First-principles data

- α-Ga2O3: GGA-PBEsol formation energy -1.9 eV per atom; vs measured: Ga2O3 (C2/m): formation enthalpy -261 kcal/mol (298 K)